Calculated properties

As measured, ZrO2 (monoclinic, P21/c) has a mean surface energy of 3.4 J/m² (surface enthalpy, anhydrous surface, averaged over facets, calorimetry on nanoparticles). Within SevenNet-l3i5 (machine-learned potential), a (010)-oriented surface of monoclinic ZrO2 (7.9 Å thick layer) is found to have a surface energy γ of 2.00 J/m².

Within PBE, a (11-20)-oriented surface of ordered Ga0.5Al0.5N [P3m1] (7.9 Å thick layer) (remark: doubtful: it includes the strain energy of another functional's geometry) is found to have a surface energy γ of 2.01 J/m².

A (110)-oriented surface of LiSi2N3 [Cmc2_1] (9.1 Å thick layer) was studied in PBE+D3 (remark: doubtful: it includes the strain energy of another functional's geometry), where its surface energy γ equals 2.01 J/m².

A (001)-oriented surface of intermetallic FeCo4 [Immm] (6.3 Å thick layer) was studied in PBE, where its surface energy γ equals 2.42 J/m².

The (110) surface of LaSO [Cmce] (13.4 Å film) was studied in r²SCAN+D3(BJ), where its surface energy γ equals 1.16 J/m².

When Ag (Fm-3m) is measured, the mean surface energy is 1.14 J/m². Within PBEsol, a (10-11)-oriented surface of Ag [R-3m] (7.4 Å thick layer) is found to have a surface energy γ of 1.03 J/m².

A (010)-oriented surface of M-type TaLuO4 [C2/c] (16.3 Å thick layer) was studied in SevenNet-0 (machine-learned potential), where its surface energy γ equals 1.26 J/m².

A (110)-oriented surface of ordered In0.5Al0.5N [I-42d] (8.3 Å thick layer) was studied in PBE+rVV10L (remark: doubtful: it includes the strain energy of another functional's geometry), where its surface energy γ equals 1.98 J/m².

Within PBE, a (100)-oriented surface of tungsten vanadium oxide WVO4 [Cmmm] (10.0 Å thick layer) is found to have a surface energy γ of 1.07 J/m².

A (11-20)-oriented surface of ordered In0.8Ga0.2As [R3m] (8.5 Å thick layer) was studied in MACE-MPA-0+D3(BJ) (machine-learned potential), where its surface energy γ equals 0.64 J/m².

Within PBEsol, a (100)-oriented surface of strontium lanthanum gallium oxide SrLaGaO4 [I4mm] (3.8 Å thick layer) is found to have a surface energy γ of 0.93 J/m².

Within MACE-MPA-0 (machine-learned potential), a (010)-oriented surface of titanium iridium oxide TiIrO4 [Cmmm] (9.7 Å thick layer) is found to have a surface energy γ of 0.60 J/m².

A (100)-oriented surface of γ-Nb4N3 [I4/mmm] (10.9 Å thick layer) was studied in PBEsol, where its surface energy γ equals 1.85 J/m².

Within PW91, a (100)-oriented surface of CsO3Cl [Pmn2_1] (13.1 Å thick layer) (remark: doubtful: it includes the strain energy of another functional's geometry) is found to have a surface energy γ of 0.20 J/m².

A (010)-oriented surface of titanium tin oxide TiSnO4 [Cmmm] (6.7 Å thick layer) was studied in LDA, where its surface energy γ equals 0.82 J/m².

Within PBE, a (010)-oriented surface of intermetallic TaW2 [Fmmm] (6.9 Å thick layer) is found to have a surface energy γ of 3.08 J/m².

Within PBE, a (100)-oriented surface of intermetallic PtAl2 [I4/mcm] (9.1 Å thick layer) is found to have a surface energy γ of 1.36 J/m².

Within EAM (force field), a (010)-oriented surface of intermetallic TaMo [Cmmm] (13.8 Å thick layer) is found to have a surface energy γ of 2.15 J/m².

Within LDA, the (110) surface of CsCl-type RuSi [Pm-3m] (12.4 Å film) (remark: doubtful: it includes the strain energy of another functional's geometry) is found to have a surface energy γ of 1.99 J/m².

Within PET-OMat-S (machine-learned potential), a (001)-oriented surface of rock-salt LaTe [Fm-3m] (16.2 Å thick layer) is found to have a surface energy γ of 0.33 J/m².

Within PBE+D3, a (11-20)-oriented surface of MgSiO3 ilmenite (4.7 Å thick layer) (remark: doubtful: it includes the strain energy of another functional's geometry) is found to have a surface energy γ of 1.68 J/m².

As measured, Fe (α (bcc), Im-3m) has a mean surface energy of 2.2 J/m². A (001)-oriented surface of bcc Fe [Im-3m] (18.5 Å thick layer) was studied in EAM (force field), where its surface energy γ equals 1.79 J/m².

A (110)-oriented surface of CsCl-type CsH [Pm-3m] (16.3 Å thick layer) was studied in PBE, where its surface energy γ equals 0.15 J/m².

Within PBEsol, a (010)-oriented surface of monoclinic NbTe2 (3.6 Å thick layer) is found to have a surface energy γ of 0.67 J/m².